Calculated properties

| Crystal | Symmetry | Case | Theory | Remark | Result | measured |
|---|---|---|---|---|---|---|
| Al4P3As | #38 | on the lattice of Al4P3Sb | r2SCAN | - | harmonic mean of the directional hole effective masses 0.315 m_0 | - |
| WHfTe4 | - | sheet, +1.5% biaxial strain in its plane | PBE | without LO-TO splitting | highest Γ-point phonon frequency 195 cm⁻¹ | - |
| fcc nickel | - | started as Fmmm | r2SCAN | - | shear sound speed (polycrystalline) 3.396 km s⁻¹; Debye temperature from elastic constants 515.4 K | transverse speed of sound = 3 km/s (approximate), Debye temperature = 440 K (calorimetric) |
| hexagonal gallium mononitride | - | - | PBE0 | - | computed energy gap 3.5 eV | band gap = 3.4 eV (wurtzite, at Γ) |
| diamond-cubic germanium | #227 | - | BLYP | - | density of states N(E) averaged over approximately EF ± 0.2 eV 0.050 states/eV per atom; Hill shear modulus 41.18 GPa; VRH Young's modulus 97.78 GPa; c44 50.80 GPa; shear sound speed (polycrystalline) 2.962 km s⁻¹; Debye temperature from elastic constants 329.5 K | shear modulus = 54.5 GPa (isotropic aggregate from single-crystal elastic data), Young's modulus = 133 GPa (polycrystal, 298 K), C44 = 66.66 GPa (single crystal, 298 K), transverse speed of sound = 3.18 km/s (298 K, quasi-isotropic), Debye temperature = 374 K (diamond, 300 K) |
| Ti3Ge | Pm-3n | - | PBEsol | - | average volume per atom 15 Å^3/atom | - |
| ScHf3 | #194 | -0.8% uniaxial strain along [0001] | PET-OMAD-S (machine-learned potential) | - | ΔE vs. the undeformed cell 0.628 meV/atom; σ_uniaxial (tensile > 0) -1.126 GPa | - |
| Au4InSn | #5 | - | PBEsol | - | density of states N(E) averaged over approximately EF ± 0.2 eV 0.311 states/eV per atom | - |
| LiMn3Fe2O8 | #160 | - | PBE | - | magnetic moment 0.9 μB/atom | - |
| SrZnOTe | #63 | - | r2SCAN | - | computed energy gap 0.9 eV | - |
| Bi3SbSeTe5 | Pm | -0.8% uniaxial strain along [100] | PBE+D3(BJ) | doubtful: the gap is so narrow that the bands may be inverted | harmonic mean of the directional hole effective masses 0.091 m_0 | - |
| Li6BiAs | P4/mmm | - | PBE | without LO-TO splitting | highest Γ-point phonon frequency 399 cm⁻¹ | - |
| In2SeS | - | 2D form | revTPSS | doubtful | electron affinity 4.4 eV | - |
| HfTiO4 | P-4m2 | - | GW (G0W0 from PBE) | - | computed energy gap 3.8 eV | HfTiO4 (orthorhombic, Pbcn): optical gap = 3.42 eV (film, annealed, indirect allowed transition, XPS Hf:Ti 0.38:0.62, optical absorption) |
| YLuO3 | P-3m1 | - | optB88-vdW | - | harmonic mean of the directional hole effective masses 1.112 m_0 | - |
| Ge4SSe2Te | Pm | - | GLLB-SC | - | harmonic mean of the directional hole effective masses 0.575 m_0 | - |
| MnFeNi6 | #123 | - | PBEsol | - | magnetic moment 1.2 μB/atom | - |
| HfTaTi2O8 | #65 | - | PBEsol | - | theoretical density 7.124 g/cc; mean NN distance 1.994 Å; a-axis lattice constant 6.636 Å; b 6.679 Å; cell length c 6.133 Å; average distance from the Ta site to its 6 nearest neighbors 1.994 Å | - |
| LiBS2 (lithium metathioborate) | #160 | - | PBE | - | lowest zone-center optical phonon frequency (negative if imaginary) 125.5 cm⁻¹ | - |
| HfZr2TiO8 | #6 | - | PBE | - | harmonic mean of the directional hole effective masses 2.991 m_0 | - |
| Sn2Hf2S7Se | #156 | - | SCAN | - | conduction-band effective mass 0.45 m_0 | - |
| CuI | P3m1 | +2% biaxial strain in the (0001) plane, other dimensions held | PBE+D3(BJ) | - | conduction-band effective mass 0.21 m_0 | unstrained CuI (F-43m): electron mass = 0.33 m_e (weighted average over directions) |
| LaCu2Ge2 | #139 | - | PBE | - | E_f -0.5 eV atom⁻¹ | - |
| Mg3Ag2Se4 | #215 | - | PBEsol | - | lowest zone-center optical phonon frequency (negative if imaginary) 38.38 cm⁻¹; optical anisotropy Δn (ne − no) 0.000 | - |